DFT results

[ωB97M(2)//PBE0-D3(BJ)] gas-phase reaction HfEt(NMe2)3 → HfH(NMe2)3 + C2H4 (remark: not checked against measurements): reaction enthalpy at 298 K = 116.6 kJ/mol
[r2SCAN + T-matrix and Boltzmann transport] 4H-CSi, Co replacing C, 4H polytype, C k site, charge state +1, off-site Co resembling an interstitial-vacancy pair, free-carrier scattering neglected, defect concentration 1×10²⁰ cm⁻³, directionally averaged (remark: this method missed its lab check on dopants that give free carriers): lattice thermal conductivity at 300 K (with only the defect's mass change) = 228 W/(m K)
[RPBE//rev-vdW-DF2] Rh(PF₃)₃* decomposition to Rh(PF₃)₂* + PF₃* on an Si-terminated MnP-type RhSi(011) slab with axes labelled so that b < a < c: activation barrier from the adsorbed reactant = 0.87 eV
[one-shot HSE06 on r2SCAN+rVV10 orbitals and geometries] vacuum-separated Hf₀.₅Zr₀.₅O₂ (101) slab containing 8 cation planes and constructed from the non-centrosymmetric orthorhombic structure (space group Pca2_1), polar axis c, Hf and Zr in alternate planes, with 1 × (O²⁻ added on the positive face and O²⁻ taken off on the negative face) per 37 Å² cell (remark: not checked against measurements; it may have no barrier to the lower form; only metastable; the k-mesh can miss a band edge): ionisation energy (polarization's positive face) = 7.51 eV, ionisation energy (polarization's negative face) = 5.07 eV, electron affinity (polarization's positive face) = 3.69 eV, electron affinity (polarization's negative face) = 1.25 eV, computed band gap (counting any surface states) = 3.82 eV
[GGA-PBEsol] AsGa [F-43m, no. 216], periodically ordered alloy containing 1 C_Ga per 8 Ga lattice sites, neutral Ga₇CAs₈ supercell, space group F-43m, (111)[11-2] shear, all other stress components relaxed: true shear stress (at 21% shear strain) = 3.86 GPa, true shear stress (at 24.5% shear strain) = 3.87 GPa, true shear stress (at 28% shear strain) = 3.76 GPa
[optB88-vdW//rev-vdW-DF2] decomposition of adsorbed CH₃NCH to adsorbed CH₃N and adsorbed CH on Al/Sc-terminated Al₃Sc(111) (remark: not checked against measurements): reaction energy (each species adsorbed separately) = -0.72 eV
[r2SCAN+rVV10] lone Ga atom on a free-standing graphene membrane with a 21.8° tilt grain boundary consisting of pentagons and heptagons (remark: this method missed its lab check): binding energy (at its deepest site, against the free atom, positive if bound) = 1.67 eV, energy relative to the free atom (at the transition state for passing through) = 5.54 eV, energy relative to bulk Ga (at its deepest site) = 1.36 eV, energy relative to bulk Ga (at the transition state for passing through) = 8.57 eV, energy relative to an adatom on the pristine sheet (at its deepest site) = -0.69 eV, energy relative to an adatom on the pristine sheet (at the transition state for passing through) = 6.52 eV
[HISS] monoclinic HfO2 [P21/c], S on O's site, on the O site with 3 Hf neighbours at a mean 2.08 Å, net spin 0 μB at charge +6 and 1 μB at charge +5, in a metastable form at charge +5 (remark: it has rearranged away from the named sites; the same atoms are lower as another defect; one charge is never the lowest (negative U); an unsure charge correction; such values missed their lab check): relaxation energy (charge +6, from the geometry of charge +5) = 3.06 eV, Huang Rhys factor (charge +6, from the geometry of charge +5) = 48, effective phonon energy (charge +6, along the +6/+5 configuration coordinate) = 62 meV, relaxation energy (charge +5, from the geometry of charge +6) = 1.66 eV, Huang Rhys factor (charge +5, from the geometry of charge +6) = 48, effective phonon energy (charge +5, along the +6/+5 configuration coordinate) = 31 meV
[GGA-PBEsol] interstitial H in a stack of amorphous HfO2 and amorphous SiO2 between TiN(001) electrodes with 1.7 more O per nm², 3.2 Å inside the electrode from interface 1 (with the amorphous HfO2), 8.6×10¹³ per cm² (remark: one site in one model; not checked against measurements): formation energy at the electrode's Fermi level (against H2 molecules) = 2.09 eV
[dielectric-dependent range-separated hybrid r2SCAN] Zr_Mo with an adjacent Se vacancy in freestanding single-layer 2H-MoSe₂: most stable charge with Fermi level in mid gap = -1 e, highest stable charge = 1 e, lowest stable charge = -2 e
[ωB97M-V//r2SCAN+rVV10] (10-14) facet of NiCl₂, reaction Ni* + CO(g) → Ni(CO)* at a top Ni atom (originally bonded to 5 Cl), surface area of 1.44 nm² per cell (remark: not checked against measurements): reaction energy of the ligand's uptake = -0.44 eV
[r²SCAN] InGaZnO₄ (amorphous), Zn atom (bonded to 4 O; 3.43 Å from the defect) at interstitial H (charge +1; as a hydroxyl; nearest metals Ga at 2.5 Å, Ga at 2.6 Å, In at 2.6 Å, Ga at 2.9 Å and Zn at 3.1 Å) (remark: such values missed their lab check; a learned potential made the glass): quadrupole coupling C_Q of ⁶⁷Zn = 20.8 MHz, field-gradient asymmetry η = 0.36
[r2SCAN+rVV10] Si(110):H with one Si–H bond per top-layer atom, reaction Si-H* + SiHCl3 → Si-SiHCl2* + HCl, A = 1.25 nm² per cell: H-Cl distance at the transition state (a bond that the reaction forms) = 1.74 Å, Si-Si distance at the transition state (a bond that the reaction forms) = 2.65 Å, Si-H distance at the transition state (a bond that the reaction breaks) = 1.83 Å, Si-Cl distance at the transition state (a bond that the reaction breaks) = 2.68 Å, lower bound on the transition state's imaginary frequency = 808 cm-1
[HSE06 on r2SCAN+rVV10 geometries] Gd,Nb co-doped antipolar orthorhombic Pbca ZrO₂ with 12.5% Gd and 12.5% Nb on the cation sites, σ = 0, single SQS configuration, Zr₂₄Gd₄Nb₄O₆₄ (remark: not checked against measurements; 4f levels left out): highest filled level relative to the polar Pca21 phase's (aligned at the anions) = -0.03 eV, lowest empty level relative to the polar Pca21 phase's (aligned at the anions) = -0.20 eV
[HISS + transition-state theory with r2SCAN prefactors] an O vacancy in amorphous In-Zn oxide (In:Zn = 1:1), 162-atom sample no. 4 (remark: a learned potential made the glass; not checked against measurements; the highest saddle's energy is only estimated): activation energy of the defect's diffusivity (charge +2, 100 to 400 °C) = 1.65 eV, log10 of the diffusivity's Arrhenius prefactor in cm²/s (charge +2, 100 to 400 °C) = -1.1
[rev-vdW-DF2] solid Fe(C8H14NO)2 (C8H14NO has SMILES CC([O-])=CC(C)=NC(C)C), molecular crystal, space group Iba2, 4 formula units per primitive cell: mean Fe-O bond length = 1.924 Å, mean Fe-N bond length = 2.003 Å, shortest intermolecular C-H contact = 2.70 Å, shortest intermolecular H-H contact = 2.25 Å, shortest intermolecular C-C contact = 3.39 Å, shortest intermolecular Fe-C contact = 4.34 Å
[r2SCAN ΔSCF on r2SCAN+rVV10 geometries] clean W(110) surface, C atom (in C4H4; bonded to H and 2 C, and to W of the surface) of reacted thiophene (split into C4H4 (on W) and S (on W)), coverage 0.88 × 10¹⁴ cm⁻² (remark: its lab check passed, but had no case like this; other products may be lower): core-level C 1s binding energy (from the Fermi level, calibrated to one measured line) = 284.06 eV
[ωB97M-V//ωB97X-D3(BJ)] gaseous RuO2Br, name: bromodioxoruthenium: Ru 4d share of the extra electron's orbital in the relaxed anion = 66 %, Br 4p share of the extra electron's orbital in the relaxed anion = 17 %, O 2p share of the extra electron's orbital in the relaxed anion = 15 %, root-mean-square radius of the extra electron's orbital in the relaxed anion = 1.6 Å
[r²SCAN] In₂O₃ (amorphous), O atom (bonded to 3 In at 2.06 to 2.16 Å), pristine structure from quench run 4 (remark: such values missed their lab check; a learned potential made the glass): quadrupole coupling C_Q of ¹⁷O = 4.37 MHz, field-gradient asymmetry η = 0.60
[r2SCAN+rVV10] the bcc W(110) / one sheet of graphene / fcc Cu(111) junction, listed from the bottom up, matched at 7:9:9 surface cells, strained by up to 2.6%, each crystal's close-packed rows turned from the last one's by 6° then 0°, taking the sheet's zigzag rows (remark: an idealized interface): interlayer spacing (between the graphene and the upper Cu) = 2.86 Å, shortest C-Cu distance (between the graphene and the upper Cu) = 2.19 Å
[LAK + Boltzmann transport] NiAl(110) (CsCl structure type) covered by a thin melt-quenched Al₂O₃ overlayer, areal atomic density of layer 48 nm⁻², 2 samples averaged, 93 Å² periodic surface cell (remark: the same calculation in r2SCAN missed its lab check on pure metals; a learned potential made the layer): diffuseness 1 - p of electron scattering (share of drift momentum lost, 0 if specular) = 0.663, added resistivity times thickness per surface of a thick film (averaged over current directions) = 9.23 μΩ cm nm, added resistivity times thickness per surface of a thick film (current along [001]) = 6.00 μΩ cm nm, added resistivity times thickness per surface of a thick film (current along [1-10]) = 12.47 μΩ cm nm
[LAK on r2SCAN geometries] amorphous In-Ga-Zn-O (In:Ga:Zn = 2:2:1), In atom (bonded to 6 O at 2.07 to 2.48 Å), pristine structure from quench run 7 (remark: such values missed their lab check, which had only other elements; a learned potential made the glass; the sign means little, as η is near 1): quadrupole coupling C_Q of ¹¹⁵In = -169 MHz
[scalar-relativistic r2SCAN] isolated Sr⁰–Os⁰ atom pair, lowest-energy state found, classical scattering from the repulsive branch, Sr incident on Os at rest, as a function of laboratory energy (remark: not checked against measurements): nuclear stopping cross section (at 146 eV) = 307 eV Å², nuclear stopping cross section (at 438 eV) = 614 eV Å², nuclear stopping cross section (at 1461 eV) = 1190 eV Å², nuclear stopping cross section (at 4382 eV) = 1970 eV Å²
[HSE] zinc-blende AlAs [F-43m], As on Al's site, in its lowest form at each charge (remark: not checked against measurements): transition level above the valence band top at a hydrostatic volume change of -1.5% (+2/+1) = 0.697 eV, transition level above the valence band top at a hydrostatic volume change of +1.5% (+2/+1) = 0.655 eV, transition level above the valence band top at -2% biaxial strain in the (001) plane (+2/+1) = 0.625 eV, transition level above the valence band top at +2% biaxial strain in the (001) plane (+2/+1) = 0.517 eV, transition level above the valence band top at -1% strain under uniaxial stress along [110] (+2/+1) = 0.619 eV, transition level above the valence band top at +1% strain under uniaxial stress along [110] (+2/+1) = 0.635 eV